Computed values

compound  symmetry  functional  unit-cell parameter a [Å]  unit cell dimension b [Å]  cell length c [Å]
Hg3Zn3S4Se2  Cm  r2SCAN  15.02  4.023  9.748